Computed values

TiMoSi4 [P4/mmm] / DFT (r2SCAN) / formation energy: -0.41 eV/atom
BeCd3SeTe3 [R3m] / SevenNet-0 (machine-learned potential) / formation energy: -0.39 eV/atom
SiGeSe4O12 [P-1] / DFT (PBEsol) / formation energy: -1.29 eV/atom
ZrTaSi [I4/mmm] / hybrid DFT (HSE06) (remark: doubtful: it includes the strain energy of another functional's geometry) / formation energy: -0.82 eV/atom
Ca2La2O2S3 [C2/m] / DFT (r2SCAN) / formation energy: -2.86 eV/atom
BaPt3Ag2 [P6/mmm] / hybrid DFT (HSE06) / formation energy: -0.46 eV/atom
SiBiSe3 [R-3] / r²SCAN+D3(BJ) / formation energy: -0.48 eV/atom
Zr2N [I4_1/amd] / DFT (PBEsol) / formation energy: -1.38 eV/atom
BaLuTe2 [R-3m] / MACE-MPA-0 (machine-learned potential) / formation energy: -1.47 eV/atom
Mg2TaN3 [C2/m] / r²SCAN+SOC (remark: doubtful: it includes the strain energy of another functional's geometry) / formation energy: -1.32 eV/atom
AuSnIn2 [Pm] / DFT (LDA) / formation energy: -0.10 eV/atom
PdAlO2 [P6_3/mmc] / DFT (PBEsol) / formation energy: -2.06 eV/atom
CsAg5Bi2 [P3m1] / r²SCAN+SOC (remark: doubtful: it includes the strain energy of another functional's geometry) / formation energy: 0.02 eV/atom
CuInSn [P2_1/m] / optB86b-vdW (remark: doubtful: it includes the strain energy of another functional's geometry) / formation energy: 0.01 eV/atom
Ga2SiS [I-42d] / hybrid DFT (HSE06) / formation energy: -0.32 eV/atom
Na2Ca2AsP [P-4m2] / DFT (PBEsol) / formation energy: -0.83 eV/atom
sodium nitrite [Amm2] / MACE-MPA-0 (machine-learned potential) (remark: doubtful: it relaxed to a cell whose proportions differ from the given one's by over 8%) / formation energy: -0.97 eV/atom; vs experiment: NaNO2 (Imm2): formation enthalpy = -358.7 kJ/mol (298 K)
Hg4Mg2SeTe5 [Cm] / hybrid DFT (HSE06) / formation energy: -0.55 eV/atom
Ta4GaSi [I422] / DFT (PBEsol) / formation energy: -0.43 eV/atom
Al3PSb2 [Imm2] / DFT (PBEsol) / formation energy: -0.24 eV/atom
Li2MgZnAs2 [P-4m2] / RPA@r²SCAN (remark: doubtful: it includes the strain energy of another functional's geometry) / formation energy: -0.74 eV/atom
Ca3AuN [Pm-3m] / DFT (PBEsol) / formation energy: -0.78 eV/atom
YCuSi [P-6m2] / RPA@r²SCAN (remark: doubtful: it includes the strain energy of another functional's geometry) / formation energy: -0.67 eV/atom
Y4Zr4PbSb3 [I4mm] / vdW-DF-C09 (remark: doubtful: it includes the strain energy of another functional's geometry) / formation energy: -0.78 eV/atom
Cd3HgBe2Te6 [P3m1] / DFT (r2SCAN) / formation energy: -0.39 eV/atom
Ba3Lu2O6 [I4/mmm] / DFT (PBEsol) / formation energy: -3.07 eV/atom
In2Ga5P3Bi4 [R3m] / DFT (PBEsol) / formation energy: -0.03 eV/atom
FrCsAg2Te2 [P-3m1] / PET-MAD-S 1.6 (machine-learned potential) / formation energy: -0.75 eV/atom
Ti4Co3Cu [Pmmm] / PET-OMat-S (machine-learned potential) / formation energy: -0.30 eV/atom
La2CuAuZn4SnGe [Amm2] / DFT (PBEsol) / formation energy: -0.51 eV/atom
rubidium tetrafluoroaluminate [P4/mmm] / DFT (r2SCAN) / formation energy: -3.65 eV/atom
Cd3HgSe3Te [Cm] / hybrid DFT (HSE06) / formation energy: -0.61 eV/atom